DFT results

Crystal  System  Functional  Remark  Energy required to fully detach neutral O without re-optimisation of any atomic positions [eV]
reconstructed F-terminated a-HfO₂ surface  recoil ejection of O from the surface, O recoil perpendicular to and away from the surface, site 3.15 Å below the outermost atom, 3 O–Hf surface bonds, cell area 1.19 nm², 0 K  RPBE on r2SCAN geometries  not checked against measurements; a learned potential made the glass  8.87